[HSE06] WMo2VSe8 [P3m1], neutral interstitial Se, supercell of 36 atoms: density of states N(E) averaged over approximately EF ± 0.4 eV = 0.068 states/eV per atom, DOS spin polarization near EF = 27.27 %, cell spin magnetic moment = 3.048 Bohr magnetons, largest single-site spin moment (m_max) = 1.269 Bohr magnetons
[GGA-PBEsol] HfPd2Au [P4/mmm]: density of states N(E) averaged over approximately EF ± 0.4 eV = 0.334 states/eV per atom
[SCAN+rVV10] PtPdTe3S, substitutional Au impurity at the Pt site in a sheet, substituted fraction x = 1/4: density of states N(E) averaged over approximately EF ± 0.4 eV = 0.432 states/eV per atom
[r²SCAN] W2Mo2Ni [P1]: density of states N(E) averaged over approximately EF ± 0.4 eV = 0.954 states/eV per atom
[GGA-PBEsol] MgLaPd2Ga [I-4m2]: density of states N(E) averaged over approximately EF ± 0.4 eV = 0.584 states/eV per atom
[HSE06] Ba5Ag2Sn [Fmmm]: density of states N(E) averaged over approximately EF ± 0.4 eV = 0.735 states/eV per atom
[LDA] ordered Hf0.5Ti0.5Si2 [Pmma]: density of states N(E) averaged over approximately EF ± 0.4 eV = 0.285 states/eV per atom
[r²SCAN] TiSn2 [Fddd]: density of states N(E) averaged over approximately EF ± 0.4 eV = 0.659 states/eV per atom
[MS-PBEl] TaW3S5Se3 [Cm]: density of states N(E) averaged over approximately EF ± 0.4 eV = 0.266 states/eV per atom
[GGA-PBEsol] Ga3Al2P3Sb2 [R3m], substitutional Se impurity at the Sb site (next to 4 Ga), substituted fraction x = 1/8: density of states N(E) averaged over approximately EF ± 0.4 eV = 0.164 states/eV per atom
[HSE06] Ba3Au [Cmcm]: density of states N(E) averaged over approximately EF ± 0.4 eV = 1.059 states/eV per atom
[v2-sregTM] CaPt4P2 [P42/mnm], neutral Ca on the Pt site, supercell of 28 atoms: density of states N(E) averaged over approximately EF ± 0.4 eV = 0.425 states/eV per atom
[BEEF-vdW] Nb3WSeTe7 [Cm]: density of states N(E) averaged over approximately EF ± 0.4 eV = 0.650 states/eV per atom
[HSE06] VTaCSi [P-3m1], B substituting for C (next to 6 V), 1 in 8: density of states N(E) averaged over approximately EF ± 0.4 eV = 0.262 states/eV per atom
[GFN1-xTB (tight binding)] Si3C4 [Imm2], N substituting for C (site 6 of 8), 6.25% N: density of states N(E) averaged over approximately EF ± 0.4 eV = 0.034 states/eV per atom
[GGA-PBEsol] Ta2VRh [P42/mmc], substitutional Ti impurity at the Ta site, substituted fraction x = 1/16: density of states N(E) averaged over approximately EF ± 0.4 eV = 0.852 states/eV per atom
[BEEF-vdW] MnCo2Ge [Fm-3m], Ti substituting for Ge, 1 in 8: density of states N(E) averaged over approximately EF ± 0.4 eV = 0.366 states/eV per atom, DOS spin polarization near EF = 77.28 %, cell spin magnetic moment = 40 Bohr magnetons, largest single-site spin moment (m_max) = 3.145 Bohr magnetons
[r²SCAN] Zr4PtAg [P4/mmm]: density of states N(E) averaged over approximately EF ± 0.4 eV = 0.585 states/eV per atom
[GGA-PBEsol] ordered BaIn2.5Ga1.5 [P-4m2], neutral Ga vacancy (4-fold site), supercell of 30 atoms: density of states N(E) averaged over approximately EF ± 0.4 eV = 0.312 states/eV per atom
[r²SCAN+SOC] Pt2CuAl [Pmmm], neutral Cu vacancy, supercell of 32 atoms: density of states N(E) averaged over approximately EF ± 0.4 eV = 0.272 states/eV per atom
[r²SCAN+rVV10] W2IrCo [P4/mmm]: density of states N(E) averaged over approximately EF ± 0.4 eV = 0.515 states/eV per atom
[r²SCAN] Ti5Cr2C2N5 [R3m], substitutional Pb impurity at the Ti site (site 3 of 5), 20% Pb substitution: density of states N(E) averaged over approximately EF ± 0.4 eV = 0.243 states/eV per atom, DOS spin polarization near EF = 11.62 %, cell spin magnetic moment = 5.067 Bohr magnetons, largest single-site spin moment (m_max) = 2.694 Bohr magnetons
[r²SCAN] ScZnGa5 [P4/mmm], neutral interstitial Ga, supercell of 28 atoms: density of states N(E) averaged over approximately EF ± 0.4 eV = 0.338 states/eV per atom
[r²SCAN] tetra-auricupride (AuCu), substitutional Si impurity at the Cu site, substituted fraction x = 1/16: density of states N(E) averaged over approximately EF ± 0.4 eV = 0.293 states/eV per atom
[MS-PBEl] V5Se2S2 [C2/m], neutral V-on-Se antisite, 27-atom cell: density of states N(E) averaged over approximately EF ± 0.4 eV = 0.651 states/eV per atom
[vdW-DF3-opt2] Ba2SrCa [F-43m]: density of states N(E) averaged over approximately EF ± 0.4 eV = 1.471 states/eV per atom
[HSE06] HfPdTe4 [P-3m1], substitutional P impurity at the Te site (next to 3 Pd), substituted fraction x = 1/16: density of states N(E) averaged over approximately EF ± 0.4 eV = 0.233 states/eV per atom
[LDA] Ta2VRu5 [Pbam]: density of states N(E) averaged over approximately EF ± 0.4 eV = 0.584 states/eV per atom
[LDA] Ca2Zn6Si3 [P31m]: density of states N(E) averaged over approximately EF ± 0.4 eV = 0.236 states/eV per atom
[vdW-DF3-opt1] Hf4Mn2Ir4NiPtAl4 [I-42m]: density of states N(E) averaged over approximately EF ± 0.4 eV = 0.475 states/eV per atom, excess enthalpy over a mechanical mixture of P-4m2 Hf2MnIr2NiAl2 and P-4m2 Hf2MnIr2PtAl2 = 0.108 meV atom⁻¹
[GGA-PBEsol] MnAu5In [P4/mmm], substitutional Mg impurity at the In site, substituted fraction x = 1/4: density of states N(E) averaged over approximately EF ± 0.4 eV = 0.432 states/eV per atom, DOS spin polarization near EF = -24.62 %, cell spin magnetic moment = 17.35 Bohr magnetons, largest single-site spin moment (m_max) = 4.106 Bohr magnetons
[HSE06] HfZr2TiN4 [P-6m2], substitutional Cr impurity at the Ti site, substituted fraction x = 1/4 (remark: doubtful: the cells may be in different spin or electronic states, so their differences needn't come from the stated change): density of states N(E) averaged over approximately EF ± 0.4 eV = 0.136 states/eV per atom